First-principles data

When monoclinic Cs2H6KN3 [Cm] is calculated with r²SCAN (remark: doubtful: the cell and its end members may not have kept one structure), the energy of mixing from CsH2N and KH2N in the Cm structure is 3.852 meV/atom.